| crystal | case | functional | remark | result |
|---|---|---|---|---|
| AlN(0001) surface precovered with 3/4 ML OH and 1/4 ML H2O atop Al, with 4.0 HF per nm² then adsorbed | 1.00 nm² cell | HSE06//r2SCAN+rVV10 | a rebuilt layer, which a real surface needn't reach; the polar slab has an unscreened field; the starting surface has a lower form | highest occupied level of the slab's upper half (relative to vacuum) -7.43 eV |
| InP(110) slab, initially bare, with H surface coverage of 10.9 atoms per square nanometre | 1.47 nm² cell | r2SCAN+rVV10 | a rebuilt layer, which a real surface needn't reach; this method missed its lab check on level shifts | highest occupied level of the slab's upper half (relative to vacuum) -4.67 eV; lowest unoccupied level of the slab's upper half (relative to vacuum) -2.75 eV |
| initially bare Si(100), with buckled dimers (p(2×2)), after adsorbing 10.2 N per nm² | 1.18 nm² cell | HSE06//r2SCAN+rVV10 | a rebuilt layer, which a real surface needn't reach; r2SCAN+rVV10 missed its lab check on level shifts | highest occupied level of the slab's upper half (relative to vacuum) -5.01 eV; lowest unoccupied level of the slab's upper half (relative to vacuum) -4.02 eV |
| clean Si0.5Ge0.5(100)-p(2×2) with asymmetric dimers after uptake of 4.9 H/nm² | 1.23 nm² cell | r2SCAN+rVV10 | one random arrangement of the alloy; this method missed its lab check on level shifts | highest occupied level of the slab's upper half (relative to vacuum) -5.08 eV; lowest unoccupied level of the slab's upper half (relative to vacuum) -4.18 eV |
| I-substituted H/4H-SiC(000-1) (one H atop each outermost C, 1.0 H per nm² replaced) | 0.98 nm² cell | HSE06//r2SCAN+rVV10 | on the hexagonally stacked one of this polytype's two terraces; r2SCAN+rVV10 missed its lab check on level shifts | highest occupied level of the slab's upper half (relative to vacuum) -4.94 eV; lowest unoccupied level of the slab's upper half (relative to vacuum) -1.68 eV |
| rearranged bare monoclinic ZrO2(001) after replacement of 2.8 O/nm² with 2 F each | 1.07 nm² cell | r2SCAN+rVV10 | - | highest occupied level of the slab's upper half (relative to vacuum) -8.00 eV; lowest unoccupied level of the slab's upper half (relative to vacuum) -3.49 eV |
| partially Cl-substituted Ge(100)-(2×1):H (one H per dimer atom, 4.7 H nm⁻² exchanged for Cl) | 1.28 nm² cell | HSE06//r2SCAN+rVV10 | r2SCAN+rVV10 missed its lab check on level shifts | highest occupied level of the slab's upper half (relative to vacuum) -6.43 eV; lowest unoccupied level of the slab's upper half (relative to vacuum) -4.67 eV |
| GaAs(110) slab, initially bare, with Br surface coverage of 1.5 atoms per square nanometre | 1.35 nm² cell | HSE06//r2SCAN+rVV10 | r2SCAN+rVV10 missed its lab check on level shifts | highest occupied level of the slab's upper half (relative to vacuum) -5.73 eV; lowest unoccupied level of the slab's upper half (relative to vacuum) -4.24 eV |
| GaN(0001) with a mixed termination of 75% Ga–NH2 and 25% Ga–NH3, after Cl replaces 2.9 × 10¹⁴ NH2 per cm² | 1.05 nm² cell | HSE06//r2SCAN+rVV10 | the polar slab has an unscreened field | highest occupied level of the slab's upper half (relative to vacuum) -6.55 eV; lowest unoccupied level of the slab's upper half (relative to vacuum) -2.30 eV |
| initially bare (111)-oriented Cu2O after a surface uptake of 4.8 × 10¹⁴ HBr/cm² | 1.24 nm² cell | HSE06//r2SCAN+rVV10 | a rebuilt layer, which a real surface needn't reach | highest occupied level of the slab's upper half (relative to vacuum) -6.68 eV; lowest unoccupied level of the slab's upper half (relative to vacuum) -4.74 eV |
| otherwise bare amorphous HfO2 slab carrying 7.5 adsorbed HCl per nm² | 1.20 nm² cell | r2SCAN+rVV10 | a rebuilt layer, which a real surface needn't reach; one patch of a glass that a learned potential made | highest occupied level of the slab's upper half (relative to vacuum) -8.20 eV; lowest unoccupied level of the slab's upper half (relative to vacuum) -3.83 eV |
| clean (001) surface of anatase TiO2 with 7.0 O nm⁻² exchanged for Cl at a ratio of 2 Cl per O | 1.28 nm² cell | HSE06//r2SCAN+rVV10 | a rebuilt layer, which a real surface needn't reach; the starting surface has a lower form | highest occupied level of the slab's upper half (relative to vacuum) -9.01 eV; lowest unoccupied level of the slab's upper half (relative to vacuum) -5.83 eV |
| S-exchanged, initially bare MgO(100) (5.7 O nm⁻² replaced) | 1.41 nm² cell | HSE06//r2SCAN+rVV10 | a rebuilt layer, which a real surface needn't reach | highest occupied level of the slab's upper half (relative to vacuum) -6.74 eV; lowest unoccupied level of the slab's upper half (relative to vacuum) -2.24 eV |
| initially bare hexagonal La2O3(0001), after replacing 7.5 O per nm² by 2 F each | 1.20 nm² cell | r2SCAN+rVV10 | a rebuilt layer, which a real surface needn't reach | highest occupied level of the slab's upper half (relative to vacuum) -6.14 eV; lowest unoccupied level of the slab's upper half (relative to vacuum) -1.07 eV |
| initially bare rutile GeO2(110), after replacing 2.8 O per nm² by S | 1.07 nm² cell | HSE06//r2SCAN+rVV10 | sensitive to the slab's thickness | highest occupied level of the slab's upper half (relative to vacuum) -7.64 eV; lowest unoccupied level of the slab's upper half (relative to vacuum) -5.53 eV |